Simulation summary

DFT-LDA gives SnTiPtSe6 [#149] (remark: doubtful: it includes the strain energy of another functional's geometry) a ΔE_mix vs. P-31m SnPt2Se6 and P-31m SnTi2Se6 of 59.02 meV per atom.